We ran r2SCAN + T-matrix and Boltzmann transport on P on O's site in α-Ga2O3 [R-3c] (charge +5, P relaxed off the site, like an interstitial beside a vacancy, no free-carrier scattering, 1e20 defects/cm³) (remark: this method missed its lab check on dopants that give free carriers; the defect's scattering is probably a little low) and found that its κ_L (⊥ c, 300 K) is 9.77 W/(m K) and its κ_ph(300 K) along c is 10.9 W/(m K).
When Pd on Si's site in 4H-SiC [P63mc] (4H polytype, hexagonal (h) Si site, charge +2, no free-carrier scattering, 1e20 defects/cm³, averaged over directions) is calculated with r2SCAN + T-matrix and Boltzmann transport (remark: this method missed its lab check on dopants that give free carriers), the phonon thermal conductivity at 300 K with the defect's mass mismatch but unchanged force constants is 179 W/(m K).
When As on the O site (As_O) in bixbyite In2O3 (q = +3, off-site relaxation to a geometry resembling As_i + neighboring vacancy, w/o free-carrier scattering) is calculated with PBEsol (partly with r2SCAN force constants) + T-matrix and Boltzmann transport (remark: the same calculation in r2SCAN missed its lab check on dopants that give free carriers; the defect's scattering is probably a little low; rough, as it's largely extrapolated to long waves), the lattice part of the thermal conductivity at 300 K with 1 × 10²¹ defects per cm³ is 3.12 W/(m K).